Calculated properties

Within GGA-PBEsol, Sb diffusion in bulk Ru (remark: the same calculation in r2SCAN missed its lab check) is found to have a migration barrier of the pair of substitutional Sb and a vacancy on Ru sites of 2.65 eV.